DFT results

reaction Al(C2H5)2(acac)* → Al(C2H5)(acac)* + C2H5* on Al-terminated RuAl(100), acac: acetylacetonate
functional: harmonic transition-state theory on rev-vdW-DF2
remark: this method missed its lab check on barriers
decadic logarithm of the forward rate coefficient in s⁻¹ at 200 °C: 6.4
decadic logarithm of the forward rate coefficient in s⁻¹ at 300 °C: 7.4
decadic logarithm of the forward rate coefficient in s⁻¹ at 400 °C: 8.1
log10 of the reverse reaction rate per site in s⁻¹ at unit coverages and 300 °C: 5.8
log10 of the fraction of gas-phase collisions with the surface that lead to reaction at 300 °C: 0.0

clean Si(001)-(2×1) apart from the reaction site, reaction PCl2* → PCl* + Cl* (decomposition of an adsorbed fragment; the group's Cl moves to a surface Si atom that is two bonds from its site, and its P atom bonds to a surface Si atom that is two bonds from its site) at the two atoms of one dimer (Si-PCl2 and Si-Cl), 2.36 nm² cell
functional: RPBE//r2SCAN+rVV10
remark: r2SCAN+rVV10 missed its lab check on barriers; a bare dimer is flat rather than buckled in some state
activation energy Ea: 0.28 eV
reverse barrier: 1.02 eV

gas-phase reaction AlCl2(OCH2CF3) → AlCl2 + OCH2CF3
functional: a collision-limit estimate on ωB97M-V//PBE0-D3(BJ)
remark: not checked against measurements
log₁₀ of the upper-bound high-pressure-limit rate coefficient in s⁻¹ at 200 °C: -34.5
log₁₀ of the upper-bound high-pressure-limit rate coefficient in s⁻¹ at 300 °C: -25.0
log₁₀ of the upper-bound high-pressure-limit rate coefficient in s⁻¹ at 400 °C: -18.3

O on N's site in a stack of amorphous HfO2 and amorphous SiO2 between TiN(001) electrodes with 1.7 more O per nm², in the electrode's outer plane at interface 1 (with the amorphous HfO2), at a site bonded to 5 Ti, 8.6×10¹³ per cm²
functional: r²SCAN
remark: one site in one model; only its sign was checked against measurements
electron barrier shift (positive for an increase in effective work function): -0.04 eV